First-principles data

formula; symmetry; case; functional; remark; result
cubic C; No. 227; Co(C), in its lowest form at each charge; DFT-r2SCAN; -; "transition level above valence band (+1/0) 1.59 eV; pressure coefficient of the transition level's height above the valence band (+1/0) 3 meV/GPa; pressure coefficient of the transition level's depth below the conduction band (+1/0) 2 meV/GPa"
α-quartz GeO2; P3121; B on O's site; r2SCAN with HSE06 band edges; "the host's gap may be too narrow; the carriers probably lie mostly on the host's atoms"; "transition level above valence band (+1/-1) 4.42 eV; transition level below conduction band (+1/-1) 1.07 eV"
AlN; -; Cd(Al), in its lowest form at each charge; DD-r2SCAN; not checked against measurements; "transition level above valence band (+1/0) 0.82 eV; pressure coefficient of the transition level's height above the valence band (+1/0) -2 meV/GPa; pressure coefficient of the transition level's depth below the conduction band (+1/0) 46 meV/GPa"
orthorhombic HfZrO4; No. 65; Si(Hf); r2SCAN with HSE06 band edges + a polaron self-interaction correction; "the host's gap may be too narrow; the carriers probably lie mostly on the host's atoms"; "transition level above valence band (+1/0) 0.90 eV; transition level below conduction band (+1/0) 4.40 eV"
alpha-Al2O3; -; W(i); DD-RSH-CAM; "a lower state may be missing; spin-orbit coupling matters here, and is left out; less sure for a partly filled d or f shell; an unsure finite-size correction; the host's gap may be too wide; the guest may have taken a host atom's site; this method missed its lab check"; "transition level above valence band (+6/+5) 2.04 eV; transition level below conduction band (+6/+5) 7.94 eV"
baddeleyite-type HfO2; -; Ta(i), net spin 1 μB at charge +4 and 0 μB at charge +3; DFT-r2SCAN; "the spin is unsure; this method missed its lab check"; "transition level above valence band (+4/+3) 2.35 eV; transition level below conduction band (+4/+3) 2.23 eV"
alpha-quartz SiO2; -; Sc(Si), net spin 1 μB at charge 0 and 0 μB at charge -1; DFT-r2SCAN; this method missed its lab check; "transition level above valence band (0/-1) 0.86 eV; transition level below conduction band (0/-1) 5.74 eV"
vacancy of N in free-standing monolayer ZrNCl (β); -; -; dielectric-dependent range-separated hybrid r2SCAN; such values missed their lab check; "transition level above valence band (+2/+1) 1.30 eV; transition level below conduction band (+2/+1) 2.58 eV; transition level relative to the vacuum level (+2/+1) -6.67 eV"